monoclinic Ir1 O4 Ti1 (P21/c, no. 14), (010) face, film thickness 6.9 Å
functional: DFT (PBEsol)
vacuum work function: 6.55 eV

2H-WSSe, neutral interstitial W, 24 atoms per supercell, pure elements as reference
functional: r²SCAN+rVV10
remark: doubtful: the cells may differ in a second way, such as a distortion that only some of them made, so their differences needn't come from the stated change
ΔEf: 4.44 eV

Ta1 W1, (100) slab, thickness ≈ 8 Å, Nb substituted for the outermost Ta
functional: AM05
density of states within about 0.2 eV of the Fermi energy: 1.063 states/eV per atom

orthorhombic Ni1 Pt1 Si2 Zr1 (F222, no. 22)
functional: DFT (PBE)
theoretical energy gap: 0.00 eV

monoclinic yttrium chloride (C2/m, no. 12), freestanding sheet, 2 layers thick
functional: HSE06@PBE
EA: 2.86 eV

β-gallium selenide (P63/mmc, no. 194), freestanding sheet, 3 layers thick
functional: HSE06@PBE
VBM depth below vacuum: 5.68 eV
measured: GaSe (phase not stated): ionisation energy 5.4 eV

monoclinic S4 Sn1 Zr1 (P2/m, no. 10), freestanding sheet, 2 layers thick
functional: TPSS
theoretical energy gap: 0.28 eV

orthorhombic chromium(III) oxychloride (Pmmn, no. 59), freestanding sheet, 3 layers thick
functional: r²SCAN+rVV10
direction-averaged hole mass mh (harmonic mean): 0.881 m_0
largest single-site spin moment (m_max): 2.436 μB

RhCo (P-6m2)
functional: DFT (PBE)
incompressibility: 216 GPa

Ga2TeSe, neutral Te vacancy (site 3 of 3) in a sheet, 36-atom cell
functional: SCAN
remark: doubtful
VBM depth below vacuum: 5.49 eV

Zr8CN7 (C2/m), B substituting for N (site 3 of 4), 14.3% B
functional: DFT (PBE)
density of states within about 0.4 eV of the Fermi energy: 0.292 states/eV per atom

tetragonal Cu1 Li2 S4 V1 (P-42m, no. 111)
functional: LAK
mean atomic volume: 23.7 Å^3/atom

orthorhombic Co1 Ni1 Pd2 (Pmm2, no. 25)
functional: EAM (force field)
VRH shear modulus G: 50.22 GPa
Hill Young's modulus EH: 137.4 GPa
polycrystalline Poisson's ratio ν (Hill average): 0.368
longitudinal wave speed cL in a polycrystal: 4.806 km/s
polycrystalline transverse sound velocity: 2.194 km/s
θD from elastic constants: 311.9 K

Hf2CN (P-1), Mo substituting for Hf (next to 2 C and 4 N), 1 in 16
functional: r2SCAN meta-GGA
unit cell dimension a: 3.238 Å
lattice constant b: 5.595 Å
lattice parameter c: 5.603 Å
doped-site bond distance d_avg, averaged over the 6 nearest neighbours: 2.324 Å
relative variation of the volume per atom: -0.788 %

tetragonal Mo3 Re1 (P4/mmm, no. 123)
functional: r2SCAN meta-GGA
density of states within about 0.4 eV of the Fermi energy: 0.760 states/eV per atom

monoclinic Ge5 Si1 (Cm, no. 8), B substituting for Ge (next to 2 Ge and 2 Si), (001)-oriented, in-plane biaxial strain of +1%, 1 of 25 sites doped
functional: DFT (PBEsol)
unit cell dimension a: 6.780 Å
lattice constant b: 12.09 Å
lattice parameter c: 4.036 Å
doped-site bond distance d_avg, averaged over the 4 nearest neighbours: 2.119 Å
relative variation of the volume per atom: -2.177 %